crystal	functional	calculated E_gap [eV]	expt.
willemite-II silicon nitride	r2SCAN	4.7	Si3N4 (amorphous): band gap = 5.0 eV (stoichiometric)